Simulation summary

At the PBEsol on r²SCAN+rVV10 geometries level, a vacuum-separated ZrO2 (100) slab containing 3 cation planes and constructed from the antipolar orthorhombic structure (space group Pbca) (indexed on a 10.1 × 5.3 × 5.1 Å cell, bare) (remark: not checked against measurements) shows a ΔE_bulk of the parent phase relative to the m-phase (P21/c) of 41.0 meV per cation.
At the one-shot HSE06 on r²SCAN+rVV10 orbitals and geometries level, a slab model of the tetragonal Hf0.5Zr0.5O2 (100) surface (P42/nmc, free-standing, 12 cation layers) (indexed on a 3.6 × 3.6 × 5.2 Å cell, Hf and Zr in alternate planes, bare) (remark: not checked against measurements) shows a ΔE_bulk of the parent phase relative to the m-phase (P21/c) of 125.5 meV per cation.
According to HSE06 on r²SCAN+rVV10 geometries, a free-standing (101) slab of polar orthorhombic (Pca21) HfO2 with 8 cation layers (polar axis c, with 1 × (3 O replaced by 2 N) on each face per 36 Å² cell, faces named by its polarization as cut) (remark: not checked against measurements) has a ΔE_bulk of the parent phase relative to the m-phase (P21/c) of 72.4 meV per cation.